Simulation summary

Formula; Space group; Case; Functional; Remark; Result; experiment
Ba₂HgO₂Br₂; #12; -; AM05; -; "calculated largest gap near EF 3.457 eV; calculated energy separation between the highest filled and lowest empty states 3.457 eV"; -
α-As2Te3; C2/m; -; HSE06+D3(BJ); -; "calculated largest gap near EF 0.540 eV; calculated energy separation between the highest filled and lowest empty states 0.540 eV"; band gap 1.0 eV (298 K)
Al2SSe2; Imm2; neutral Se vacancy, 45-atom cell; CAM-B3LYP; -; "calculated largest gap near EF 4.906 eV; calculated energy separation between the highest filled and lowest empty states 4.906 eV"; -
Si8Ge3Sn5; P1; B substituting for Si (site 5 of 8), 1 in 16; hybrid DFT (HSE06); -; "calculated largest gap near EF 0.401 eV; calculated energy separation between the highest filled and lowest empty states 0.000 eV"; -
Mg₄Pb₄S₇Se; #12; -; hybrid DFT (HSE06); -; "calculated largest gap near EF 1.094 eV; calculated energy separation between the highest filled and lowest empty states 1.094 eV"; -
CuIn₃P₂S₂; #115; -; hybrid DFT (HSE06); -; "calculated largest gap near EF 1.023 eV; calculated energy separation between the highest filled and lowest empty states 1.023 eV"; -
RbMnI3; P-1; neutral Li interstitial, 30-atom cell; hybrid DFT (HSE06); -; "calculated largest gap near EF 2.321 eV; calculated energy separation between the highest filled and lowest empty states 0.845 eV; net magnetic moment of the simulation cell (spin only) 1 μB; maximum atom-resolved spin moment 4.527 μB"; -
Cd₂Sn₂PSb₃; #5; neutral V_{Sn} defect, 32 atoms per supercell; hybrid DFT (HSE06); -; "calculated largest gap near EF 0.526 eV; calculated energy separation between the highest filled and lowest empty states 0.526 eV"; -
CaMnOS; #36; -; DD-r2SCANH; not the ground state; "calculated largest gap near EF 3.445 eV; calculated energy separation between the highest filled and lowest empty states 3.445 eV; maximum atom-resolved spin moment 4.180 μB"; -
BeO; #223; -; hybrid DFT (HSE06); -; "calculated largest gap near EF 7.100 eV; calculated energy separation between the highest filled and lowest empty states 7.100 eV"; BeO (P63mc): band gap 10.6 eV
K₂Ag₂ZrS₄; #5; neutral V_{S} defect, 36 atoms per supercell; hybrid DFT (HSE06); -; "calculated largest gap near EF 2.743 eV; calculated energy separation between the highest filled and lowest empty states 2.743 eV"; -
ScAl₅N₆; #156; Si_{Al} defect (site 1 of 5), 1 out of 20; DFT-PBEsol; -; "calculated largest gap near EF 2.523 eV; calculated energy separation between the highest filled and lowest empty states 0.000 eV"; -
YScN₂; #12; -; evGW@r2SCAN; -; "calculated largest gap near EF 0.682 eV; calculated energy separation between the highest filled and lowest empty states 0.682 eV"; -
Ga2Al2BAs5; Cm; neutral B interstitial, 30-atom cell; DFT-PBEsol; -; "calculated largest gap near EF 0.570 eV; calculated energy separation between the highest filled and lowest empty states 0.000 eV"; -
Na₃InCl₆; #148; Te_{Cl} defect, 1 out of 18; DD-r2SCANH; doubtful; calculated largest gap near EF 3.355 eV; -
CsI2Br; Pnma; -; RS-DDH; -; "calculated largest gap near EF 3.671 eV; calculated energy separation between the highest filled and lowest empty states 3.671 eV"; -
KNaTa₂O₆; #225; -; DFT (r2SCAN); -; "calculated largest gap near EF 2.711 eV; calculated energy separation between the highest filled and lowest empty states 2.711 eV"; -
Cs₂NaVO₄; #11; neutral Cs_{Na} defect, 32 atoms per supercell; DFT-PBEsol; -; "calculated largest gap near EF 3.935 eV; calculated energy separation between the highest filled and lowest empty states 3.935 eV"; -
HfSnGe2O8; Imm2; neutral Hf-on-Ge antisite (site 1 of 2), 36-atom cell; hybrid DFT (HSE06); -; "calculated largest gap near EF 3.973 eV; calculated energy separation between the highest filled and lowest empty states 3.973 eV"; -
Ta₂GeO₆; #9; In_{Ge} defect, 1 out of 4; DD-r2SCANH; -; "calculated largest gap near EF 2.142 eV; calculated energy separation between the highest filled and lowest empty states 2.142 eV; net magnetic moment of the simulation cell (spin only) 1 μB; maximum atom-resolved spin moment 0.236 μB"; -
Tl₂TeCl₂Br₄; #12; Cd_{Tl} defect, 1 out of 8; DFT (LDA); -; "calculated largest gap near EF 1.498 eV; calculated energy separation between the highest filled and lowest empty states 0.000 eV"; -
reidite (ZrSiO₄); #88; Pd_{Zr} defect, 1 out of 4; DFT-PBEsol; -; "calculated largest gap near EF 2.591 eV; calculated energy separation between the highest filled and lowest empty states 1.078 eV"; undoped ZrSiO4 (amorphous): band gap 6.0 eV
Fr2NaAlCl6; Fm-3m; -; DFT (LDA); -; "calculated largest gap near EF 3.747 eV; calculated energy separation between the highest filled and lowest empty states 3.747 eV"; -
MgCd₂Se₃; #44; neutral V_{Se} defect (next to 2 Cd and 2 Mg), 30 atoms per supercell; hybrid DFT (HSE06); -; "calculated largest gap near EF 2.477 eV; calculated energy separation between the highest filled and lowest empty states 2.477 eV"; -